Within rVV10+SOC, Mn3Nb2Ti [P4/mmm] is found to have a magnetic moment of 0.04 Bohr magnetons per atom.